Computed values

formula  case  method  remark  ⁷¹Ga quadrupole coupling constant (C_Q) [MHz]
amorphous InGaZnO4 (cooled at 3 K/ps)  Ga atom (bonded to 4 O at 1.84 to 1.88 Å), defect-free, quenched sample 2  LAK on r2SCAN geometries  such values missed their lab check; a learned potential made the glass  -13.3